Computed values

hydroxylated ZrO$_2$($\bar{1}$11) in the monoclinic phase, with 4.5 bridging OH/nm², reaction O-[C4H12NSi]* + Zr(NMe2)4 → O-Zr(NMe2)3* + [C4H12NSi]NMe2* (Zr(NMe2)4 = tetrakis(dimethylamido)zirconium) at a full inhibitor layer of bis(dimethylamino)dimethylsilane (bound by SiMe2(NMe2)2 + H* → SiC4H12N* + C2H7N; 2.3 per nm²), less one molecule per cell,, 1.33 nm² cell by optB88-vdW//r2SCAN+rVV10 (remark: not checked against measurements; other bonds change too) → energy change of reaction from isolated reactants to adsorbed products 0.23 eV
reaction Ni(Me-amd)2* → Ni(Me-amd)* + Me-amd* on Ni/Si-terminated NiSi(111), Me-amd: N,N'-dimethylacetamidinate by optB88-vdW//rev-vdW-DF2 (remark: this method puts whole depositions too far uphill) → reaction energy relative to isolated adsorbed species, without coadsorbate interactions -1.16 eV
gas-phase dissociation CNMe⁻ (in loosely held pieces) → CH2NC + H⁻, parent molecule: methyl isocyanide by ωB97M-V//ωB97X-D3(BJ) (remark: not checked against measurements; the ion is at best metastable; a dipole-bound anion wouldn't show in this basis) → D(0 K) 3.04 eV
P-doped Σ3 (112)[1$\bar{1}$0] symmetric tilt grain boundary of fcc Ir, one solute atom per 0.72 nm² by r2SCAN meta-GGA (remark: not checked against measurements) → surface segregation energy from a substitutional site in bulk Ir, solute at its most stable site on either fracture surface (negative if bound) -3.95 eV
ordered Hf$_{0.5}$Zr$_{0.5}$O$_2$ in Pc, $\mathrm{O_{i}}$–$\mathrm{O_{i}}$ pair, an ordered alloy, in its lowest form at each charge by HSE06 hybrid DFT (remark: not checked against measurements) → (0/+2) CTL above the VBM 1.09 eV, pressure derivative of the (+2/0) level position above the valence-band maximum -16 meV/GPa, d(E$_C$ − E$_T$)/dp, +2/0 level 27 meV/GPa
amorphous InGaZnO4 of low density (4.75 g/cm³), O atom (bonded to 2 In and 1 Ga; 3.18 Å from the defect) at interstitial H (charge +1; as a hydroxyl; nearest metals In at 2.6 Å, In at 2.6 Å, In at 3.0 Å, Ga at 3.0 Å and Zn at 3.3 Å) by r2SCAN meta-GGA (remark: such values missed their lab check; a learned potential made the glass; the sign means little, as η is near 1) → electric quadrupole coupling constant C_Q of the O-17 nucleus -5.55 MHz, EFG tensor asymmetry 0.91
SO$_2$(OH)⁺ + OH dissociation channel of isolated H$_2$SO$_4$⁺, parent molecule: sulfuric acid by ωB97M-V//ωB97X-D3(BJ) (remark: not checked against measurements) → D(0 K) 2.05 eV
gaseous GeBr2I2, name: dibromodiiodogermane by r2SCAN-D4//ωB97X-D3(BJ) (remark: not checked against measurements) → IE_ad 9.22 eV, adiabatic electron affinity (AEA) 2.70 eV
non-crystalline In-Zn oxide of metal composition In:Zn = 1:3, Zn atom (bonded to 4 O; 2.30 Å from the defect) at interstitial H (charge -1; as a hydroxyl; nearest metals Zn at 2.3 Å, Zn at 2.3 Å, Zn at 2.4 Å, Zn at 2.5 Å and Zn at 2.7 Å) by r2SCAN meta-GGA (remark: not checked against measurements; a learned potential made the glass; it may ionize in a larger cell; metals trap two of the electrons, and in HSE06 such forms are almost never as stable as charge +1; includes a lasting rearrangement of the glass; without the cell's charged background, about 0.2 eV higher per unit of positive charge; with the core hole its sign may differ) → initial-state Zn 1s core-level binding energy shift relative to the Zn average in the defect-free film -0.25 eV, initial-state Zn 1s core-level binding energy shift relative to the same atom in the defect-free structure -0.47 eV
amorphous SiN:H network in which H makes up 20% of the atoms (Si$_{44}$N$_{62}$H$_{26}$ cell), one Kr atom, at one cell's lowest site, centred 3.13 Å from the nearest atom of the undisturbed glass, closest contact Kr to H 3.13 Å, at rest by r2SCAN+rVV10 (remark: the glass is a bond-switching model) → Bader atomic charge Q(Kr) 0.00 e, largest shift in position of a host atom 0.01 Å, energy cost of deforming the glass 0.00 eV
ferroelectric orthorhombic HfO$_2$, $\mathrm{v_{Hf}}$ center, net spin 0 μB at charge -2 and 1 μB at charge -3, in a metastable form at charge -2 by HSE06 hybrid DFT (remark: a lower electronic state was found; one charge is never the lowest (negative U); such values missed their lab check) → ΔE$_{rel}$ at q = -2, initial geometry q = -3 2.21 eV, ΔE$_{rel}$ at q = -3, initial geometry q = -2 4.63 eV
BH$_3$ on Ru(10$\bar{1}$5) by detailed balance with unit sticking on RPBE//rev-vdW-DF2 (remark: the same calculation in rev-vdW-DF2 missed its lab check on binding energies) → common logarithm of the desorption rate coefficient k$_{des}$ in s⁻¹ at 200 °C -8.1, common logarithm of the desorption rate coefficient k$_{des}$ in s⁻¹ at 300 °C -3.8, common logarithm of the desorption rate coefficient k$_{des}$ in s⁻¹ at 400 °C -0.9